## gaseous CFCl, name: chlorofluoromethylene
ωB97M-V without VV10//ωB97X-D3(BJ) results
electric dipole moment: 0.80 D
mean static electronic polarisability: 4.51 Å3

## gallium arsenide (GaAs), Ta_Ga, neutral charge state, spin moment 2 μ_B, defect density 1×10²⁰ cm⁻³
PBEsol (partly with r²SCAN force constants) + T-matrix and Boltzmann transport results
remark: the same calculation in r2SCAN missed its lab check; leaves out scattering by the defect's spin or reorientation; from a small supercell, whose images affect the defect strongly
phonon heat conductivity at a temperature of 200 K: 29.7 W/m·K
phonon heat conductivity at a temperature of 400 K: 16.5 W/m·K
phonon heat conductivity at a temperature of 600 K: 11.4 W/m·K

## Al(CH2CHCH2)* → Al* + CH2CHCH2* on the Al/Co-terminated CoAl(110) surface
harmonic transition-state theory on r²SCAN+rVV10//rev-vdW-DF2 results
remark: the same calculation in rev-vdW-DF2 missed its lab check on barriers; the slab's lower magnetic state isn't used
log10(k_1/s⁻¹), forward step, T = 200 °C: 1.5
log10(k_1/s⁻¹), forward step, T = 300 °C: 3.7
log10(k_1/s⁻¹), forward step, T = 400 °C: 5.2
common logarithm of the rate constant of the back reaction in s⁻¹ per site, at 300 °C and unit coverages: 6.1

## wurtzite GaN [P63mc], Si on Ga's site
r²SCAN with HSE06 band edges results
remark: a further charge may be stable; this method missed its lab check
highest stable charge q: 1 e
lowest stable charge state q: 0.00 e

## an isolated pair of neutral Fe and Lu atoms, lowest electronic state found, relative to the separate atoms
scalar-relativistic MP2 results
remark: not checked against measurements; far from CCSD(T), as second order isn't enough
potential energy of interaction with the atoms 1.2 Å apart: 35.11 eV
potential energy of interaction with the atoms 1.3 Å apart: 17.65 eV

## gaseous GaH2
PBE0-D3(BJ) results
Ga-L bond length (L bound through H): 1.580 angstrom
intrinsic atomic orbital (IAO) charge of the central Ga atom: 0.29 e
q_Bader(Ga), central atom: 0.75 e

## amorphous SiO2 with 4.1 OH per nm², C atom (in C2H5Ga; bonded to 3 H and C) of the adsorbed product of the step O-H* + O-GaEt2* → (O)2GaEt* + C2H6 (earlier: GaEt3 binds at O-H and loses Et as C2H6), coverage 0.69 per nm²
r²SCAN ΔSCF on r²SCAN+rVV10 geometries results
remark: not checked against measurements; one small patch, and a learned potential made the glass; the surface is metastable, as it has a lower form; the product may have lower forms
C 1s XPS chemical shift vs. C bonded to 3 H and one C in gaseous TEGa: 0.19 eV
initial-state part of the C 1s shift (relative to C bonded to 3 H and C in gaseous GaEt3): 0.87 eV
final-state (screening) part of the C 1s shift (relative to C bonded to 3 H and C in gaseous GaEt3): -0.68 eV

## reaction Rh(acac)(cod)(g) + 11 HCOOH(g) → Rh(s) + 24 CO(g) + 41/2 H2(g), acac: acetylacetonate, cod: 1,5-cyclooctadiene
rev-vdW-DF2 results
remark: this method missed its lab check, putting depositions too far uphill
reaction energy (electronic): 30.85 eV
ΔG_rxn (200 °C, each gas at 1 bar): 3.70 eV
ΔG_rxn (300 °C, each gas at 1 bar): -0.83 eV
ΔG_rxn (400 °C, each gas at 1 bar): -5.39 eV

## the gas-phase dissociative ionization e⁻ + Si2Me6 → SiMe3⁺ + SiMe3 + 2 e⁻
PBE0-D3(BJ)//ωB97X-D3(BJ) results
remark: not checked against measurements
0 K thermochemical limit for the reaction: 9.52 eV

## bare TiN(100), reaction SiMe3(NMe2) → C5H14NSi* + H* (by C-H scission, with the H going to the surface's N; SiMe3(NMe2) = (dimethylamino)trimethylsilane), 1.16 nm² cell
RPBE//r²SCAN+rVV10 results
remark: not checked against measurements
reaction energy before product desorption, relative to the separated reactants: 1.79 eV

## amorphous Ga2O3, O atom (bonded to 3 Ga; 3.56 Å from the defect) (the higher in coupling of 2 such) at an O vacancy holding two H (charge 0; as two H on metals; the missing O was bonded to 3 Ga; nearest metals Ga at 1.8 Å, Ga at 1.8 Å, Ga at 2.5 Å, Ga at 3.1 Å and Ga at 3.5 Å)
DFT-r2SCAN results
remark: such values missed their lab check; a learned potential made the glass
¹⁷O quadrupole coupling constant (C_Q): 5.96 MHz
quadrupole asymmetry parameter η: 0.09

## bare Cu(100), C atom (bonded to 2 H, O and C) of intact adsorbed EtOH, coverage 0.99 per nm²
RPBE ΔSCF on r²SCAN+rVV10 geometries results
remark: not checked against measurements
core-level C 1s binding-energy shift (relative to C bonded to 2 H, O and C in gaseous EtOH, after adding the adsorbate-free surface's work function): -1.31 eV